amorphous HfO2 film surface with an areal OH density of 6.7/nm², MoO2Cl2 adsorbed on a full inhibitor layer of ethanol (bound by EtOH + OH* → C2H5O* + H2O; 5.9 per nm²), less one molecule per cell,, 1.19 nm² surface unit cell by optB88-vdW//r2SCAN+rVV10 (remark: not checked against measurements; one patch of a glass that a learned potential made) -> non-dissociative adsorption energy (negative if bound) -1.09 eV
Mo native oxide, modeled as a-MoO3 with 4.1 OH/nm², reaction [C2H3O2]* + MoCl5 → Cl* + [C2H3O2]MoCl4* at a full inhibitor layer of acetic acid (bound by AcOH + OH* → C2H3O2* + H2O; 4.1 per nm²), less one molecule per cell,, surface cell area 1.46 nm², p = 10 Pa by transition-state theory on rev-vdW-DF2//r2SCAN+rVV10 (remark: not checked against measurements; an unconfirmed saddle; one patch of a glass that a learned potential made; the reference layer relaxed to a lower form; with estimated vibrations) -> log10 k_fwd (k_fwd in s⁻¹, adsorbed reactant) at 400 °C 3.0
bare TiN(100), reaction [C3H4F3S]* + Ru(tmm)(CO)3 → [C3H4F3S]Ru(tmm)(CO)2* + CO (Ru(tmm)(CO)3 = tricarbonyl(trimethylenemethane)ruthenium) at a full inhibitor layer of CF3C2H4SH (bound by CF3C2H4SH → C3H4SF3* + ½ H2; 5.6 per nm²), less one molecule per cell,, 1.78 nm² cell by r2SCAN+rVV10 (remark: not checked against measurements; from a constrained structure, not a true saddle) -> ETS relative to the separated reactants 3.98 eV
bare Cu(111), reaction Ru(tmm)(CO)3 → Ru(tmm)(CO)2* + CO* (Ru(tmm)(CO)3 = tricarbonyl(trimethylenemethane)ruthenium) at a full inhibitor layer of octylphosphonic acid (bound by OctPO3H2 → PC8H18O3* + ½ H2; 5.4 per nm²), 1.48 nm² cell, gas at 10 Pa by transition-state theory on rev-vdW-DF2//r2SCAN+rVV10 (remark: not checked against measurements; a surface atom is drawn up, over an unknown barrier; from a constrained structure, not a true saddle; the final products' energy is unknown; the inhibitors move aside, over an unknown barrier; with estimated vibrations) -> lg(r_net / s⁻¹) per site, competing pathways excluded, T = 150 °C -78.7, lg(r_net / s⁻¹) per site, competing pathways excluded, T = 250 °C -63.9, lg(r_net / s⁻¹) per site, competing pathways excluded, T = 350 °C -53.8
pristine Ru(0001), reaction Ru(EtCp)2 → C14H17Ru* + H* (by C-H scission; Ru(EtCp)2 = bis(ethylcyclopentadienyl)ruthenium) at a full inhibitor layer of octylphosphonic acid (bound by OctPO3H2 → PC8H18O3* + ½ H2; 5.7 per nm²), less one molecule per cell,, surface cell area 1.57 nm², p = 10 Pa by transition-state theory on optB88-vdW//r2SCAN+rVV10 (remark: not checked against measurements; from a constrained structure, not a true saddle; the final products' energy is unknown; the reference layer relaxed to a lower form; with estimated vibrations) -> lg(r_net / s⁻¹) per site, competing pathways excluded, T = 150 °C -33.0, lg(r_net / s⁻¹) per site, competing pathways excluded, T = 250 °C -27.0, lg(r_net / s⁻¹) per site, competing pathways excluded, T = 350 °C -22.9
amorphous SiO2 film surface with an areal OH density of 4.1/nm², reaction AlH3(NMe3) → AlH3* + NMe3 (AlH3(NMe3) = trihydrido(trimethylamine)aluminium) at a full inhibitor layer of (dimethylamino)trimethylsilane (bound by SiMe3(NMe2) + H* → SiC3H9* + C2H7N; 2.8 per nm²), surface cell area 1.45 nm², p = 10 Pa by transition-state theory on optB88-vdW//r2SCAN+rVV10 (remark: not checked against measurements; from a constrained structure, not a true saddle; one patch of a glass that a learned potential made; the products lie above the transition state; the slab has a lower form; with estimated vibrations) -> Arrhenius activation energy for reaction from the adsorbed state (250 °C) 0.51 eV, log10 k_fwd (k_fwd in s⁻¹, adsorbed reactant) at 250 °C 7.9, log10 of the fraction of impinging molecules that react at 250 °C -5.3
pristine W(110), reaction [C6H6N]* + Si2Cl6 → Cl* + [C6H6N]Si(SiCl3)Cl2* at a full inhibitor layer of aniline (bound by aniline → C6H6N* + ½ H2; 2.7 per nm²), 1.48 nm² surface unit cell by rev-vdW-DF2//r2SCAN+rVV10 (remark: not checked against measurements) -> reaction energy before product desorption, relative to the separated reactants -0.90 eV
β-Si3N4(0001) with 6.0 OH and 6.0 NH per nm², carrying the product of Mo(cht)(CO)3 → Mo(cht)(CO)2* + CO, reaction Mo(cht)(CO)2* + H2 → Mo(cht)(CO)2(H2) (which leaves the surface), surface cell area 1.50 nm², p = 10 Pa by transition-state theory on r2SCAN+rVV10 (remark: not checked against measurements; the precursor's own reaction is doubtful; the slab has a lower form) -> Arrhenius activation energy for reaction from the adsorbed state (250 °C) 0.65 eV, log10 of the pre-exponential factor for the reaction from the adsorbed state in s⁻¹ at 250 °C 11.5, log10 k_fwd (k_fwd in s⁻¹, adsorbed reactant) at 250 °C 5.2, log10 kr (reverse reaction, kr in s⁻¹) at 250 °C 8.0, −kB d ln k_des/d(1/T) of the gaseous product at 250 °C 0.61 eV, log10 of the product desorption prefactor in s⁻¹ (250 °C) 17.9
pristine Co(0001), reaction Ru(tmm)(CO)3 → C7H5O3Ru* + H* (by C-H scission; Ru(tmm)(CO)3 = tricarbonyl(trimethylenemethane)ruthenium) at a full inhibitor layer of trimethoxy(propyl)silane (bound by Si(nPr)(OMe)3 → SiC6H15O3* + ½ H2; 1.4 per nm²), surface cell area 1.47 nm², p = 10 Pa by transition-state theory on rev-vdW-DF2//r2SCAN+rVV10 (remark: not checked against measurements; from a constrained structure, not a true saddle; the inhibitors move aside, over an unknown barrier; the rate leaves out the wait in a deeper state, so may be far too fast; the top may be a constrained point on the way into the layer; with estimated vibrations) -> log10 k_fwd (k_fwd in s⁻¹, adsorbed reactant) at 250 °C 7.3
dimerized (100) face of Si0.5Ge0.5 (2×1 reconstruction, every dimer atom singly H-terminated), reaction Si-H* + PH2(tBu) → Si-PH(tBu)* + H2 (PH2(tBu) = (tert-butyl)phosphine), surface cell area 1.22 nm², p = 10 Pa by transition-state theory on ωB97M-V//r2SCAN+rVV10 (remark: r2SCAN+rVV10 missed its lab check on sticking probabilities; one random arrangement of the alloy; with estimated vibrations) -> Arrhenius activation energy for reaction from the adsorbed state (250 °C) 2.19 eV, log10 k_fwd (k_fwd in s⁻¹, adsorbed reactant) at 250 °C -9.1, log10 kr (reverse reaction, kr in s⁻¹) at 250 °C -5.3, log10 of the fraction of impinging molecules that react at 250 °C -21.9
pristine Mo(110), reaction Ru(tmm)(CO)3 → Ru(tmm)(CO)3* (between the inhibitors; Ru(tmm)(CO)3 = tricarbonyl(trimethylenemethane)ruthenium) at a full inhibitor layer of bis(dimethylamino)dimethylsilane (bound by SiMe2(NMe2)2 → SiC6H17N2* + ½ H2; 2.0 per nm²), surface cell area 1.54 nm², p = 10 Pa by transition-state theory on rev-vdW-DF2//r2SCAN+rVV10 (remark: not checked against measurements; from a constrained structure, not a true saddle; the inhibitors move aside, over an unknown barrier; the top may be a constrained point on the way into the layer; with estimated vibrations) -> log10 k_fwd (k_fwd in s⁻¹, adsorbed reactant) at 250 °C 10.1
bare Ta(110), reaction RuO4 → Ru* + O* + O* + O* + O* (in which further bonds part too), 1.23 nm² cell by optB88-vdW//r2SCAN+rVV10 (remark: r2SCAN+rVV10 missed its lab check on barriers; a higher saddle may lie on the way; a structure isn't fully relaxed; other bonds change too) -> ETS relative to the separated reactants -12.89 eV, largest barrier from a minimum on the path itself 0.00 eV
amorphous Al2O3 film surface with an areal OH density of 7.2/nm², reaction O-H* + MoO2(acac)2 → O-MoO2(acac)* + Hacac (MoO2(acac)2 = bis(acetylacetonato)dioxomolybdenum) at a full inhibitor layer of bis(dimethylamino)dimethylsilane (bound by SiMe2(NMe2)2 + H* → SiC4H12N* + C2H7N; 1.8 per nm²), 1.11 nm² surface unit cell by r2SCAN+rVV10 (remark: not checked against measurements; a higher saddle may lie on the way; an unconfirmed saddle; crowded by its periodic images; one patch of a glass that a learned potential made; the slab has a lower form) -> ΔE‡ (from the adsorbed state) 0.81 eV
hydroxylated wurtzite ZnO(0001), with 5.6 bridging OH per nm², reaction Ru(tmm)(CO)3 → Ru(tmm)(CO)2* + CO (Ru(tmm)(CO)3 = tricarbonyl(trimethylenemethane)ruthenium) at a full inhibitor layer of (dimethylamino)trimethylsilane (bound by SiMe3(NMe2) + H* → SiC3H9* + C2H7N; 2.8 per nm²), less one molecule per cell,, 1.44 nm² cell by optB88-vdW//r2SCAN+rVV10 (remark: not checked against measurements; from a constrained structure, not a true saddle; the polar slab has an unscreened field) -> ETS relative to the separated reactants 0.74 eV, ΔE‡ (from the adsorbed state) 1.73 eV, shift of the transition-state energy by the inhibitor, inhibited less uninhibited surface, each at its best site 0.26 eV
disordered RuO2 layer on Ru(0001), with 3.8 OH per nm² (a model of ruthenium's native oxide), reaction Ru(chd)(CO)3 → Ru(chd)(CO)2* + CO (Ru(chd)(CO)3 = tricarbonyl(1,3-cyclohexadiene)ruthenium), 1.57 nm² cell by RPBE//r2SCAN+rVV10 (remark: not checked against measurements; its electronic state is in doubt; one patch of a glass that a learned potential made) -> reaction energy between isolated reactants and isolated products, surface annealed 1.37 eV
pristine Pt(111), reaction Ru(EtCp)(NC4H4) → Ru(EtCp)* + NC4H4* (Ru(EtCp)(NC4H4) = (ethylcyclopentadienyl)(pyrrolyl)ruthenium), 1.07 nm² surface unit cell by r2SCAN+rVV10 (remark: this method missed its lab check on barriers; its electronic state is in doubt) -> ETS relative to the separated reactants -1.68 eV
amorphous WO3 with 4.1 OH per nm² (a model of tungsten's native oxide), carrying the product of O-H* + Ru(C6H6)(chd) → O-Ru(C6H6)(chd·H)*, reaction Ru(C6H6)(chd·H)* + H2 → RuH(C6H6)* + chd·H2, surface cell area 1.46 nm², p = 10 Pa by transition-state theory on ωB97M-V//r2SCAN+rVV10 (remark: not checked against measurements; a lower path may exist; one patch of a glass that a learned potential made; with estimated vibrations) -> log10 k_fwd (k_fwd in s⁻¹, adsorbed reactant) at 250 °C 6.5
pristine Ir(111), reaction [C4H9S]* + HfCl4 → Cl* + [C4H9S]HfCl3 at a full inhibitor layer of butanethiol (bound by BuSH → C4H9S* + ½ H2; 5.7 per nm²), less one molecule per cell,, surface cell area 1.59 nm², p = 10 Pa by transition-state theory on rev-vdW-DF2//r2SCAN+rVV10 (remark: not checked against measurements; from a constrained structure, not a true saddle; the separated products may be too high; the top may be a constrained point on the way into the layer; with estimated vibrations) -> lg(r_net / s⁻¹) per site, competing pathways excluded, T = 150 °C -12.2, lg(r_net / s⁻¹) per site, competing pathways excluded, T = 250 °C -9.9, lg(r_net / s⁻¹) per site, competing pathways excluded, T = 350 °C -8.3
2×1-reconstructed Si(100) with both atoms of each dimer terminated by one H apiece, reaction MoO2Cl2 → MoO2Cl* + Cl* (opening one of the surface's Si-Si bonds), surface cell area 1.18 nm², p = 10 Pa by transition-state theory on rev-vdW-DF2//r2SCAN+rVV10 (remark: this method missed its lab check on sticking probabilities; a lower path may exist; a lower, reacted state exists; a spin crossing wasn't calculated; other bonds change too; with estimated vibrations) -> log10 k_fwd (k_fwd in s⁻¹, adsorbed reactant) at 250 °C 0.2
m-ZrO2(-111) hydroxylated with 4.5 bridging OH nm⁻², tetrakis(dimethylamido)zirconium adsorbed on a full inhibitor layer of acetylacetone (enol) (bound by Hacac + OH* → C5H7O2* + H2O; 3.0 per nm²), 1.33 nm² surface unit cell by r2SCAN+rVV10 -> shortest distance from the molecule's Zr to an inhibitor's H 3.10 Å, height of the precursor Zr atom above the topmost heavy atom of the undisturbed layer 3.1 Å, Bader net charge of the adsorbate 0.02 e
wurtzite CoO(0001) with 5.7 bridging OH per nm² (a model of cobalt's native oxide), reaction [C4H9S]* + Ru(tmm)(CO)3 → [C4H9S]Ru(tmm)(CO)2* + CO (Ru(tmm)(CO)3 = tricarbonyl(trimethylenemethane)ruthenium) at a full inhibitor layer of butanethiol (bound by BuSH + OH* → C4H9S* + H2O; 5.7 per nm²), 1.40 nm² cell, gas at 10 Pa by transition-state theory on rev-vdW-DF2//r2SCAN+rVV10 (remark: not checked against measurements; from a constrained structure, not a true saddle; the final products' energy is unknown; this method nearly closes the oxide's gap; with estimated vibrations) -> lg(r_net / s⁻¹) per site, competing pathways excluded, T = 150 °C -77.6, lg(r_net / s⁻¹) per site, competing pathways excluded, T = 250 °C -62.9, lg(r_net / s⁻¹) per site, competing pathways excluded, T = 350 °C -52.9
amorphous InGaZnO4 with 6.9 OH per nm², tetrakis(tert-butoxo)hafnium adsorbed, 2.33 nm² cell by ωB97M-V//r2SCAN+rVV10 (remark: not checked against measurements; includes a rearrangement of the surface; one patch of a glass that a learned potential made; the adsorbed molecule has a nearly broken bond; the slab has a lower form) -> non-dissociative adsorption energy (negative if bound) -2.87 eV
copper native-oxide model Cu2O(100) (5.6 bridging OH nm⁻²) with the O-MoOCl3* formed by O-H* + MoOCl4 → O-MoOCl3* + HCl, reaction MoOCl3* + H2 → MoHOCl2* + HCl, surface cell area 1.43 nm², p = 10 Pa by transition-state theory on optB88-vdW//r2SCAN+rVV10 (remark: not checked against measurements; the precursor's own reaction is doubtful) -> lg(r_net / s⁻¹) per site, competing pathways excluded, T = 150 °C -10.0, lg(r_net / s⁻¹) per site, competing pathways excluded, T = 250 °C -7.3, lg(r_net / s⁻¹) per site, competing pathways excluded, T = 350 °C -5.6, lg(r_net / s⁻¹) per site, competing pathways excluded, T = 450 °C -4.5